Calculated properties

compound	system	functional	d_Pt-C (mean, added atom–substrate bonds) [Å]	d_Si-C (mean, added atom–substrate bonds) [Å]
I4/mmm Pt2Si(112) with one adsorbed C atom per cell	137 Å² surface cell	r²SCAN	1.95	1.82